Calculated properties

formula	system	theory	remark	effective correlation energy U_eff at charge state 0 [eV]
a C dangling bond (backed by three Si) near the interface of SiO2 on the polar faces of 4H-SiC	1.0 Å into the 4H-SiC from interface 2, the C face, (000-1), of 4H-SiC against SiO2	HSE06	one site in one model; this method failed its lab check	1.96